Calculated properties

Within r2SCAN, Ga2I3 in R-3 is found to have an ε∞ of 5.17.

SbSeBr in Pnma was studied in r2SCAN, where its ε∞ equals 8.18.

Within r2SCAN, SrBe2As2 in P-3m1 is found to have an ε∞ of 9.11.

Cs2Cd2W3O12 in R3 was studied in r2SCAN, where its ε∞ equals 2.44, its lowest zone-center optical phonon frequency equals 5 cm⁻¹ and its highest zone-centre vibrational frequency including the LO shift equals 1002 cm⁻¹.